Computed values

Compound; Symmetry; Case; Theory; Remark; Static dielectric constant κ
rhombohedral SnRb2TeO6; R3; cell parameters taken from K2SnTeO6; DFT (r2SCAN); -; 7
Ga2AlP3; Cmc21; -; DFT (PBEsol); -; 12
tetragonal CaSiP2; I-42d; -; DFT (r2SCAN); -; 20
monoclinic AgCuB2S2Se2; C2; -; DFT (PBEsol); -; 11
rhombohedral KBrF2; R-3m; -; DFT (PBEsol); -; 5
half-Heusler PdTiGe; -; -; AM05; -; 26
LaTe2; C2/m; -; DFT (r2SCAN); doubtful; 23
triclinic SnCsSe3; P-1; -; DFT (PBEsol); doubtful; 11
orthorhombic Zn2MgSe3; Pmn21; -; DFT (PBEsol); -; 9
tetragonal NbTlNa2O4; I-42m; -; GAM; -; 26
Ba5SrO2Se4; C2/m; -; DFT (PBEsol); -; 20
rhombohedral SnZnSc2O6; R3; uniaxial strain ∥ [0001]: -2%; DFT (r2SCAN); -; 16
CaO2; Pna21; -1% biaxial strain in the (001) plane; DFT (r2SCAN); -; 9
tetragonal Li6S2Se; I4/mmm; -0.75% biaxial strain parallel to (001); DFT (r2SCAN); -; 7
monoclinic CaSr3BaTe5; Cm; -; DFT (PBEsol); -; 12
tetragonal BeCaF4; I41/a; under +3.6% shear between [110] and [001]; DFT (r2SCAN); -; 7